DFT results

Compound	Space group	Functional	Result
AlScBa₃O₆	Cmmm	DFT-r2SCAN	hole mass (harmonic mean over directions) 1.329 m_e; energy relative to the Cmcm order 2.462 meV/atom
CuAg₆	R3̄	r²SCAN+rVV10	density of states within about 0.2 eV of the Fermi level 0.252 states/eV per atom